Simulation summary

low-density a-InGaZnO4 (ρ = 5.53 g/cm³), Ga atom (with a share of the trapped electrons; neighbours O at 1.85, 1.86 and 1.88 Å; nearest metal In at 2.69 Å; 1.16 Å from the defect) at an O vacancy (charge 0; the missing O was bonded to 2 In and 1 Ga; nearest metals Ga at 1.2 Å, In at 1.8 Å, In at 2.6 Å, Ga at 3.3 Å and Zn at 3.6 Å)
functional: DFT (r2SCAN)
remark: a learned potential made the glass
sphere-projected s population difference for the same atom (defective minus defect-free): 0.06